Computed values

| Crystal | Symmetry | Theory | Result |
|---|---|---|---|
| Br8PbRb6 | R-3 | r²SCAN+rVV10 | occupied Br 4p band center relative to the valence band maximum -0.95 eV |
| Ag2BaPa2S7 | I4/mmm | r²SCAN+rVV10 | occupied Pa 5f band center relative to the valence band maximum -2.46 eV; 3p-projected electron count per S site in the occupied bands 4.6; occupied S 3p band center relative to the valence band maximum -3.32 eV |